We ran DFT-PBEsol on Ca4CoNiO6 (space group C2/m, #12) and found that its total magnetic moment per atom is 0.2 Bohr magnetons per atom.